At the DFT-r2SCAN level, Pt3KSi (P4mm) shows a net magnetization of 0.00 μB/atom.